DFT results

r²SCAN gives RbPb2AsBr2 (P-6m2) a hole conductivity effective mass (directional harmonic mean) of 0.454 m_0.
PBEsol predicts that TiNbGe2 (Cmmm) has a V/N of 16 Å3/atom.
PBEsol predicts that a C substitutional on N (site 2 of 2) in β-silicon nitride (P63/m) (sublattice concentration 1/24) (remark: doubtful: it includes the strain energy of another functional's geometry) has a ΔE_sub of 3.7 eV.
PBE0@PBE predicts that a N substitutional on O (site 4 of 4) in ordered Ge0.25Si0.75O2 (P2/m) (x_N = 12.5%) (remark: doubtful) has a calculated largest Eg near the Fermi energy of 3.312 eV.
LDA gives Li9Al4 (P-1) a DOS near EF (about ±0.4 eV) of 0.259 states/eV per atom.
PBE0@PBE gives the Mg2ZnO3(010) surface (Immm) (8.5-Å-thick slab) an E_vac − E_CBM of 2.0 eV.
PBEsol predicts that LuScGe2O7 (C2) (remark: doubtful) has a hole conductivity effective mass (directional harmonic mean) of 2.453 m_0.
r²SCAN gives a sheet of Zn2PBr (R3m) (1 layer) (remark: doubtful) an ionisation energy of 4.2 eV.
HSE06@PBE gives the SrPbF4(11-20) surface (R-3m) (4.1-Å-thick slab) a calculated E_gap of 6.5 eV.
revPBE gives hafnium oxide (P42/nmc) a calculated E_gap of 4.6 eV. When HfO2 (phase not stated) is measured, the band gap is 5.5 eV (bulk).
PBEsol predicts that the Ba2CdAs2(100) surface (Cmc21) (6.8-Å-thick slab) has an E_vac − E_CBM of 2.8 eV.
PBE predicts that the (111) surface of L12 TaCo3 (Pm-3m) (6.2 Å film) (remark: doubtful: it includes the strain energy of another functional's geometry) has a surface energy of 3.0 J/m2.
PET-MAD-S 1.6 (machine-learned potential) predicts that the cubic niobium carbide(001) surface (11.1-Å-thick slab) has a surface energy of 1.5 J/m2. Experiment gives NbC (Fm-3m) a mean surface energy of 2.35 J/m².
PW91 predicts that the (100) surface of CoCuAl2 (Pmn21) (8.3 Å film) has a DOS near EF (about ±0.2 eV) of 0.383 states/eV per atom.
r²SCAN gives the cubic sodium bismuthide(110) surface (10.7-Å-thick slab) an ionisation energy of 3.2 eV.
PBE predicts that a neutral N vacancy (site 2 of 2) in Hf2NbN3 (Immm) (30-atom cell, from the pure elements) (remark: doubtful: it includes the strain energy of another functional's geometry) has a formation energy of 2.9 eV.